r²SCAN ΔSCF predicts that interstitial Ir in 4H-SiC (P63mc) (4H polytype, charge +3, atom: Ir with 6 C at 2.18 to 2.21 Å and 6 Si at 2.20 to 2.69 Å, part of the defect) (remark: such values missed their lab check, which had only other elements; the frozen core may make Ir's shifts too large) has an Ir 4f XPS chemical shift vs. Ir on the Si site (q = +1) of 1.57 eV, an Ir 4f BE shift due to initial-state effects, relative to the Ir-on-Si defect at q = +1 of 1.55 eV and a final-state screening term in ΔE<sub>B</sub>(Ir 4f) relative to Ir_Si(q = +1) of 0.02 eV.